| Formula | Theory | Remark | Harmonic Gibbs free energy of adsorption at 10 Pa and 200 °C [eV] | Harmonic Gibbs free energy of adsorption at 10 Pa and 300 °C [eV] | Harmonic Gibbs free energy of adsorption at 10 Pa and 400 °C [eV] |
|---|---|---|---|---|---|
| SiClF₃ on the Si-terminated IrSi(011) surface (axes b < a < c) | r2SCAN+rVV10//rev-vdW-DF2 | the same calculation in rev-vdW-DF2 missed its lab check on binding energies | 0.76 | 0.99 | 1.21 |